| Compound | Space group | Case | Functional | Remark | Result |
|---|---|---|---|---|---|
| amorphous In-Ga-Zn oxide (In:Ga:Zn = 1:1:4) | - | O atom (bonded to 2 Ga and 1 Zn; 2.41 Å from the defect) at an O vacancy (charge +2; the missing O was bonded to 1 In, 1 Ga and 2 Zn; nearest metals Zn at 2.1 Å, Zn at 2.3 Å, Ga at 2.3 Å, In at 2.6 Å and Ga at 2.9 Å) | LAK on r2SCAN geometries | such values missed their lab check; a learned potential made the glass | quadrupole coupling C_Q of ¹⁷O 4.25 MHz |
| rutile SnO2 | - | Nb atom occupying a Sn lattice site adjacent to a Zn atom occupying a Sn lattice site, charge 0, spin 1/2, about Cs symmetry, nucleus: Sn with 6 O at 2.01 to 2.14 Å, 2.14 Å from the atom with the most spin | HSE06 hybrid DFT | the isotropic part lacks core polarization | principal ¹¹⁹Sn hyperfine value (smallest in size) 133 MHz; principal ¹¹⁹Sn hyperfine value (middle in size) 136 MHz; principal ¹¹⁹Sn hyperfine value (largest in size) 151 MHz |
| a Si dangling bond (backed by two Si and one Ge) near the interface of SiO2 on Si0.5Ge0.5(001) strained to Si | - | 0.8 Å into the Si0.5Ge0.5 from interface 2, total charge 0, reaction: Si-H + H′2 → Si-H′ + HH′ | RPBE | one path at one site in one model; the same calculation in HSE06 missed its lab check | forward barrier 2.25 eV; reverse barrier 1.87 eV; reaction energy (final less initial state) 0.38 eV |
| NiCp(NO) adsorbed on Si-terminated NiSi2(111) precovered with 5.2 I per nm² | - | 1.15 nm² cell | rev-vdW-DF2 | an adsorbed state may be short-lived | shortest bond from adsorbate Ni to surface Si 2.34 Å; shortest bond from adsorbate Ni to surface Ni 2.59 Å; shortest bond from adsorbate C to surface Si 1.98 Å; shortest bond from adsorbate N to surface Si 1.89 Å; longest Ni-C bond length within the adsorbate 2.15 Å; longest C-C bond length within the adsorbate 1.51 Å |
| first transition state in the aqueous cleavage of the Si-O bond of SiF3-OZr(OH)3 (a cluster model of a silicate of Zr) by water (helped by H3PO4) | - | 3 further explicit waters, etchant at 1 mol/L, associative path; at this point: Si-O forms and 2 H transfers | ωB97M-V/SMD//B3LYP-D4 | - | Si-O Wiberg bond order (bond to the leaving group) 0.75; intrinsic atomic orbital charge on the central Si 2.01 e; intrinsic atomic orbital charge on the leaving O -0.92 e; Si-O Wiberg bond order (forming bond) 0.45 |
| individual tin atom adsorbed on Si(111) whose outermost atoms are each terminated by one chlorine atom | - | - | transition-state theory on HSE06//r2SCAN+rVV10 with r2SCAN+rVV10's prefactor | the same calculation in r2SCAN+rVV10 missed its lab check on barriers; the adatom is metastable, as it's lower once it enters or rearranges the surface; the program warned about an electronic state; may depend on the cell and k-mesh | rate per path of hopping in the easiest direction (25 °C) 7700 s⁻¹; rate per path of hopping in the easiest direction (100 °C) 410000 s⁻¹; rate per path of hopping in the easiest direction (250 °C) 3.9e+07 s⁻¹; rate per path of hopping in the easiest direction (400 °C) 4.8e+08 s⁻¹ |
| a single Co adatom at an A step (with a square microfacet) of Os(0001) | - | - | RPBE | the same calculation in r2SCAN+rVV10 missed its lab check on metal adatoms | adsorption energy at the step's foot, from the free atom (negative if bound) -4.707 eV |
| W2N (tungsten nitride) | I41/amd | Mn atom occupying a N lattice site | PBEsol on r2SCAN geometries | not checked against measurements; the host's order may not be its lowest | solution energy (against bulk Mn and N2) 4.87 eV |
| formation of [Zn(C3H4N2)2(OH)(H2O)2]⁺(aq) from [Zn(C3H4N2)2(H2O)4]²⁺(aq) with release of H⁺ and H2O into solution | - | ligand, in any protonation state: pyrazole | PBE0-D3(BJ)/SMD//B3LYP-D4 with no outer waters and a literature proton hydration energy | the same calculation in ωB97M-V/SMD missed its lab check; the method's mean absolute error on like measurements is 4.1 log units | pKa at 25 °C 8.5 |
| reaction Ir(C2H4)2(Cp)* → Ir(C2H4)(Cp)* + C2H4* on Ir(211) precovered with 7.7 CO per nm² | - | 1.82 nm² cell | RPBE//rev-vdW-DF2 | the clean surface was searched harder than the layer; it binds differently on the clean surface; the clean surface's value is doubtful | energy of the transition state less that on the clean surface, both relative to the gas 4.05 eV |
| bixbyite In2O3 | - | N atom occupying an O lattice site adjacent to H in an interstitial position, net spin 1 μB at charge +3 and 0 μB at charge +2, in a metastable form at charge +2 | HSE06 hybrid DFT | it has rearranged away from the named sites; one charge is never the lowest (negative U); the pair isn't bound at some charges | transition level above valence band (+3/+2) 1.31 eV; transition level below conduction band (+3/+2) 1.30 eV |
| (001) facet of monoclinic HfO2 hydroxylated to 7.6 bridging OH sites per nm² | - | loss peak (mostly the O-H stretch of weakly hydrogen-bonded OH bonded to two Hf) in the infrared difference spectrum (after less before, reacting groups only, field normal to the surface, 20 cm-1 line width) of the step O-H* + O-MoO2Cl* → (O)2MoO2* + HCl (earlier: MoO2Cl2 binds at O-H and loses Cl as HCl), 1.1 nm² cell | r2SCAN+rVV10 | not checked against measurements; the product may have lower forms | infrared intensity lost (per cell, as that of one line of the same height) 36 km/mol |
| wurtzite GaN | - | Fe atom occupying a Ga lattice site adjacent to a Zn atom occupying a Ga lattice site, charge -1, spin 5/2, about Cs symmetry, nucleus: Ga with 4 N at 1.94 to 1.95 Å, 3.19 Å from the atom with the most spin, mean of 2 alike, the higher in isotropic coupling's size of 2 such | r2SCAN on HSE06 geometries | the isotropic part lacks core polarization; in a test radical the isotropic part was over 25% off the all-electron value | isotropic ⁶⁹Ga hyperfine coupling a 7.72 MHz; axial ⁶⁹Ga hyperfine coupling b (A∥ = a + 2b) 0.94 MHz |
| decomposition of SiH2I2* to SiH2I* + I* on Co/Si-terminated CoSi(100) preloaded with 1.9 (Cp)/nm² | - | 1.56 nm² cell | RPBE//rev-vdW-DF2 | the barrier may be too high, as the path starts above the reactants' lowest state | reverse activation barrier from the separately adsorbed products 0.99 eV; energy of the transition state relative to the gas-phase reactant -0.49 eV |
| HfSiO4 | I41/amd | B on Si's site next to Si on Hf's site, in its lowest form at each charge | HSE06 hybrid DFT | not checked against measurements | relaxation volume (charge -1, Fermi level at the valence band top) -13.9 Å³; relaxation volume (charge -1, Fermi level at the conduction band bottom) -17.8 Å³; slope of the formation energy with tensile biaxial strain in the (001) plane (charge -1, Fermi level at the valence band top) 389 meV/%; slope of the formation energy with tensile strain under uniaxial stress along [100] (charge -1, Fermi level at the valence band top, minimum over orientations) 126 meV/%; slope of the formation energy with tensile strain under uniaxial stress along [100] (charge -1, Fermi level at the valence band top, maximum over orientations) 244 meV/% |
| gallium zinc oxide (amorphous, 2 Ga per 1 Zn) | - | Ga atom (with a share of the trapped electrons; neighbours O at 1.85 and 1.95 Å; nearest metal Zn at 2.43 Å; 3.57 Å from the defect) at interstitial H (charge -1; as a hydroxyl; nearest metals Ga at 2.4 Å, Zn at 2.4 Å, Zn at 2.5 Å, Ga at 3.0 Å and Ga at 3.4 Å) | LAK on r2SCAN geometries | such values missed their lab check; a learned potential made the glass; metals trap two of the electrons; includes a lasting rearrangement of the glass | quadrupole coupling C_Q of ⁷¹Ga 46.5 MHz; field-gradient asymmetry η 0.85 |
| MgCl2(10-14) | - | reaction Mg* + 2 Cl* + CNCH3(g) → Mg vacancy + MgCl2(CNCH3)(g) at a top Mg atom (originally bonded to 5 Cl), 1.56 nm² cell | ωB97M-V//r2SCAN+rVV10 | not checked against measurements | overall reaction energy per atom removed 2.37 eV |
| exit-channel complex of the protolysis Rh(NH2)2F4(g) + NH3(g) → Rh(NH2)3F3(g) + HF(g) | - | quartet | ωB97X-D3(BJ) | - | Rh-F distance (bond that the reaction breaks) 3.31 Å; Rh-F Mayer bond order (bond that the reaction breaks) 0.00; H-N distance (bond that the reaction breaks) 2.75 Å; H-N Mayer bond order (bond that the reaction breaks) 0.00; Rh-N distance (bond that the reaction forms) 1.93 Å; Rh-N Mayer bond order (bond that the reaction forms) 0.88 |
| Al(CH2CHCH2)I2 adsorbate on Ni2Al3(10-11), Al-terminated | - | - | r2SCAN+rVV10//rev-vdW-DF2 | the same calculation in rev-vdW-DF2 missed its lab check on binding energies | harmonic free energy of adsorption at 10 Pa (200 °C) -1.86 eV; harmonic free energy of adsorption at 10 Pa (300 °C) -1.54 eV; harmonic free energy of adsorption at 10 Pa (400 °C) -1.22 eV |
| Sb_B next to an adsorbed H atom in freestanding single-layer h-BN | - | - | r2SCAN+rVV10 + spin-orbit coupling | such values missed their lab check | transition level above valence band (+1/0) 1.03 eV; transition level relative to the vacuum level (+1/0) -5.01 eV; transition level above valence band (0/-1) 3.91 eV; transition level relative to the vacuum level (0/-1) -2.13 eV |
| AlH(CH3)2 on Al-terminated Al3Ti(110) with 8.6 preadsorbed CH3 per nm² | - | 1.4 nm² cell | rev-vdW-DF2 | this method missed its lab check on clean surfaces; an adsorbed state may be short-lived; the layer has a lower arrangement that the search missed; the layer is metastable | adsorption energy (negative if bound) -0.51 eV |
| amorphous multicomponent oxide with In, Ga and Zn cations in a mole ratio of 2:3:1 | - | O atom (bonded to 2 In and 1 Ga; 2.69 Å from the defect) at an O vacancy holding one H (charge +1; as H on metal; the missing O was bonded to 2 In and 2 Ga; nearest metals Ga at 1.9 Å, Ga at 2.4 Å, In at 2.4 Å, In at 2.8 Å and In at 3.4 Å) | r2SCAN meta-GGA | not checked against measurements; a learned potential made the glass; without the cell's charged background, about 0.2 eV higher per unit of positive charge; with the core hole its sign may differ | initial-state O 1s binding-energy shift (relative to its element's mean in the defect-free film) 0.10 eV; initial-state O 1s binding-energy shift (relative to the same atom without the defect) 0.03 eV |
| bare monoclinic ZrO2(-111) | - | band of the Mo-O stretch of O bonded to Mo and Zr (the lower in wavenumber of 2 such; one mode per cell) at the reacting site after the step MoO2Cl2 → MoO2Cl* + Cl*, 1.3 nm² cell | GGA-PBEsol | the product may have lower forms | mean length of the stretching bonds 1.764 Å |
| diffusion of the pair of substitutional Nb and a vacancy on Ni sites along the Σ3 (112)[1-10] symmetric tilt grain boundary in CsCl-type NiAl | - | - | GGA-PBEsol | not checked against measurements; a path might leave an antisite behind; may depend on the cell's width; a lower path may exist | migration barrier (along [1-10]) 2.65 eV; migration barrier in the easiest direction minus the bulk's 0.04 eV; migration barrier in the easiest direction minus the bulk's, plus the segregation energy -0.78 eV |
| Si nitride Si-N scission by H3PO4 (Si(NHSiH3)F2-NHSiH3 cluster, aqueous phase) | - | 3 further explicit waters, etchant at 1 mol/L, associative path | ωB97M-V/C-PCM//B3LYP-D4 | this method missed its lab check | Gibbs energy of the first intermediate relative to the separated reactants (adduct, 25 °C) 30.4 kJ/mol |
| indium gallium oxide (amorphous, 1 In per 1 Ga) | - | H atom (neighbours In at 1.79 Å (which has 4 O), In at 2.01 Å (4 O); nearest O at 2.52 and 2.67 Å) at an O vacancy holding two H (charge +2; as one H on metal and a hydroxyl; the missing O was bonded to 3 In and 1 Ga; nearest metals In at 2.0 Å, In at 2.2 Å, Ga at 2.4 Å, In at 2.8 Å and In at 3.8 Å) | HSE06 on r2SCAN geometries | such values missed their lab check, which had only other elements; a learned potential made the glass | quadrupole coupling C_Q of ²H 0.068 MHz; field-gradient asymmetry η 0.16 |
| indium zinc oxide (amorphous, 1 In per 5 Zn) | - | Zn atom (bonded to 4 O at 1.94 to 2.05 Å) (the lower in coupling of 2 such), defect-free, quenched sample 3 | r2SCAN with semicore states | such values missed their lab check; a learned potential made the glass | quadrupole coupling C_Q of ⁶⁷Zn -16.4 MHz |
| Mg substituting for Ti at the (131) twin boundary in C54 TiSi2 | - | 2.74 solute atoms per nm², with a the shortest axis and c the longest | r2SCAN + Landauer transport | this method missed its lab check on pure metals' clean boundaries; may not be converged | specific resistance added to the clean boundary's 0.17 fΩ m²; specific resistance 2.12 fΩ m²; mean electron reflection probability 56.9 %; Landauer conductance per area 0.2690 ×10¹⁵ S/m² |
| clean 4H-SiC(11-20) surface | - | surface C atom (bonded to 3 Si, and to Hf of the adsorbate; level with the adsorbate-free surface's top heavy atom) beside intact adsorbed Hf(NMe2)4, coverage 0.93 per nm² | PBEsol ΔSCF on r2SCAN+rVV10 geometries | its lab check passed, but had no case like this; partly dissociated, with a bond stretched by over 18% | core-level C 1s binding energy (from the vacuum level of the adsorbate-free surface, calibrated to one measured line) 288.17 eV; core-level C 1s binding-energy shift (relative to the substrate's own line) 0.07 eV |
| Zn0.67Mg0.33O in the sodium chloride structure with Li occupying 8.33% of the cation positions and 4.17% of the O positions left vacant to balance the charge | - | stress-free, one quasi-random Zn28Mg16Li4O46 cell | r2SCAN meta-GGA | the same calculation in r2SCAN+rVV10 missed its lab check | energy relative to the wurtzite phase 10.5 meV per formula unit |
| hexagonal La2O3 | P-3m1 | Sb atom occupying a La lattice site, net spin 1 μB at charge -1 and 0 μB at charge -2, in a metastable form at charge -2 | HISS | one charge is never the lowest (negative U); such values missed their lab check | relaxation energy (charge -1, from the geometry of charge -2) 1.24 eV; Huang Rhys factor (charge -1, from the geometry of charge -2) 45; effective phonon energy (charge -1, along the -1/-2 configuration coordinate) 23 meV; relaxation energy (charge -2, from the geometry of charge -1) 1.39 eV; Huang Rhys factor (charge -2, from the geometry of charge -1) 47; effective phonon energy (charge -2, along the -1/-2 configuration coordinate) 26 meV |
| the reaction Rh(MeCp)(chd)* + O* → Rh(MeCp)* + cyclo[CH(O)CH2CH2CHCHCH]* on Rh(111) | - | chd: 1,3-cyclohexadiene | optB88-vdW//rev-vdW-DF2 | this method puts whole depositions too far uphill | reaction energy (each species adsorbed separately) -1.72 eV |